Calculated properties

With DD-PBE0 on HSE06 geometries, we obtain for a beryllium–germanium defect pair ($\mathrm{Be_{Al}}$–$\mathrm{Ge_{Al}}$) in w-aluminum nitride (charge -1, spin 1/2, about Cs symmetry, nucleus: Al with 4 N at 1.86 to 1.90 Å, 3.16 Å from the atom with the most spin, mean of 2 alike) (remark: this charge is never the stable one; rough, as it's sensitive to the k-mesh; the isotropic part lacks core polarization) an isotropic ²⁷Al hyperfine coupling a of 13.7 MHz and an axial ²⁷Al hyperfine coupling b (A∥ = a + 2b) of 1.46 MHz.